Calculated properties

HfZrO4 in P-4m2, -1.6% biaxial strain in the (110) plane by GGA-PBEsol -> strain-induced change in total energy 8.571 meV/atom, mean biaxial stress (tension positive) -7.743 GPa
Na3AsS4 in P-43m, on the lattice of Na3TaS4 by GGA-PBEsol -> computed lowest direct bandgap 2.773 eV
V6PtSi in Pm-3, -2.25% biaxial strain in the (001) plane by GGA-PBE (remark: without LO-TO splitting) -> highest optical phonon frequency at Γ 354 cm^-1
AlNbO4 in P2/c by GGA-PBEsol -> B_0 211 GPa
alpha-caustic soda in Cmcm, +3.6% shear strain between [100] and [010] by GGA-PBE (remark: doubtful) -> harmonic average of the effective mass of holes over crystal directions 1.435 m_0
cubic gallium mononitride, -1.5% uniaxial strain along [111] by GGA-PBE -> cell length a 4.535 Å, density 5.965 g cm⁻³, average nearest-neighbour interatomic distance 1.954 Å, shortest center-to-vertex distance in the Ga coordination polyhedron 1.954 Å, longest Ga bond length in the first coordination shell 1.967 Å, average lateral strain 0.266 %; vs experiment: unstrained GaN (cubic, F-43m): a = 4.5 Å; unstrained GaN (zincblende, F-43m): density = 6.095 g/cm³
GaInO3 in R32, +0.75% uniaxial strain along [0001] by r²SCAN -> electron band mass 0.21 m_0
Cs2HgSe in Fm-3m by PBE+D3(BJ) (remark: without LO-TO splitting) -> highest optical phonon frequency at Γ 78 cm^-1